Simulation summary

With DFT-PBEsol, we obtain for LaCoNiGa<sub>5</sub> (Imm2, no. 44) a ΔH<sub>f</sub> of -0.53 eV atom⁻¹. With SCAN, we obtain for Nb<sub>4</sub>SiC<sub>2</sub>P (P-6m2, no. 187) (remark: doubtful: it includes the strain energy of another functional's geometry) a ΔH<sub>f</sub> of -0.75 eV atom⁻¹. With DFT (LDA), we obtain for Ta<sub>2</sub>NbRu (Fm-3m, no. 225) a ΔH<sub>f</sub> of -0.25 eV atom⁻¹. Calculations on Lu2ZrO5 (C2/c) with DFT-HSE06 yield a ΔH<sub>f</sub> of -3.62 eV atom⁻¹. With PET-OMat-S (machine-learned potential), we obtain for LaPd<sub>4</sub>Cu (Cmmm, no. 65) a ΔH<sub>f</sub> of -0.59 eV atom⁻¹. With SCAN, we obtain for CdAc2O4 (I4/mmm) (remark: doubtful: it includes the strain energy of another functional's geometry) a ΔH<sub>f</sub> of -2.78 eV atom⁻¹. With DFT-PBEsol, we obtain for Ti7TaC4 (R3m) a ΔH<sub>f</sub> of -0.71 eV atom⁻¹. With DFT-HSE06, we obtain for Sr3Cu2O5 (Immm) a ΔH<sub>f</sub> of -1.89 eV atom⁻¹.